Calculated properties

crystal, symmetry, case, method, remark, result
Cd3Hg2SeTe4, R3m, "neutral Cd vacancy (next to 1 Se and 3 Te), 40-atom cell, from the pure elements", hybrid DFT (HSE06), doubtful: it includes the strain energy of another functional's geometry, formation enthalpy 3.3 eV
K5H3F2, C2/m, "(100) surface, 11.1 Å film", hybrid DFT (HSE06), -, calculated VBM–CBM gap 2.6 eV
SiBiTe3, -, "neutral point defect V_Te in a sheet, cell size N_atoms = 30", hybrid DFT (HSE06), -, electron affinity (EA) 4.1 eV
Ti5Cu2Ni, I4/mmm, -, MACE-MPA-0 (machine-learned potential), -, "G_VRH 39.73 GPa; Young's modulus (Voigt–Reuss–Hill average) 107.5 GPa; maximum zone-centre vibrational frequency of the computational cell 242.1 cm^-1; Poisson's ratio (Voigt–Reuss–Hill average) 0.353; speed of sound (longitudinal, polycrystalline) 5.373 km/s; transverse wave speed cT in a polycrystalline solid 2.562 km/s"
Al5P2Sb3, Imm2, -, MACE-MPA-0 (machine-learned potential), -, lowest Γ-point phonon frequency excluding acoustic modes (imaginary reported as negative) 57.71 cm^-1
Cs2MgBr2Cl2, I4/mmm, -, DFT (PBEsol), -, "mean high-frequency relative permittivity 2.977; n_avg (long-wavelength limit, mean over directions) 1.726; double refraction (ne − no) -0.011"
Y3Au2Zn3, Cmcm, -, DFT (PBEsol), -, bulk modulus K 84 GPa
GaAl2Te3, C2/m, "freestanding sheet, N = 2 layers", HISS, -, IP 5.6 eV
(110) MoCu surface, P4/mmm, d_slab = 5.4 Å, MS1, -, surface formation energy 2.8 J m⁻²
Si2C, Cm, -, DFT (r2SCAN), -, electronic density of states near the Fermi level (within about 0.4 eV) 0.106 states/eV per atom
Zr3O, P6322, "point defect Sc_Zr, site fraction 1/18", DFT (PBEsol), -, electronic density of states near the Fermi level (within about 0.4 eV) 0.713 states/eV per atom
Sc2AgGa, P4/mmm, "point defect Sn_Ga, site fraction 1/8", r2SCAN+D3(BJ)-ATM, -, substitutional energy 0.2 eV
PtTeSe4, C2/m, "freestanding sheet, N = 2 layers", r2SCAN+D3(BJ), -, IP 5.1 eV
CdHg4Se2S3, C2, -, BEEF-vdW, -, heat of formation -0.2 eV per atom
La8GeP3Te4, R-3m, -, DFT (r2SCAN), -, unit-cell edge length a 8.812 Å; c-axis lattice parameter 22.35 Å
LuTeH, P-6m2, "(11-20) surface, 7.7 Å film", SCAN+rVV10, doubtful: it includes the strain energy of another functional's geometry, surface formation energy 0.9 J m⁻²
InGaBAs3, Imm2, "point defect Al_In, site fraction 1/5", DFT (PBEsol), -, substitutional energy -0.8 eV
ordered Si2Se0.25S0.75, Cm, -, r2SCAN+rVV10, -, cell volume per atom 22 Å^3/atom
6R-TaSe2, -, "point defect Rh_Ta (site 1 of 2), site fraction 1/8", DFT (LDA), "doubtful: the cells may differ in a second way, such as a distortion that only some of them made, so their differences needn't come from the stated change", electronic density of states near the Fermi level (within about 0.4 eV) 0.477 states/eV per atom
PbBiO2Cl, P21/m, "point defect Ge_Bi, site fraction 1/8", mBEEF, doubtful: it includes the strain energy of another functional's geometry, substitutional energy 0.5 eV
TaRuO4, I41md, -, DFT (PBEsol), doubtful, bulk modulus K 262 GPa
Zr4VCN4, I4mm, "(110) surface, 9.0 Å film", r2SCAN+rVV10, -, calculated VBM–CBM gap 0.0 eV
A15 V3Ge, -, "point defect Si_V, site fraction 1/24", HISS, doubtful: the cell isn't fully relaxed, electronic density of states near the Fermi level (within about 0.4 eV) 0.504 states/eV per atom
ordered PtSSe0.5Te0.5, Cm, -, DFT (LDA), -, electronic density of states near the Fermi level (within about 0.4 eV) 0.251 states/eV per atom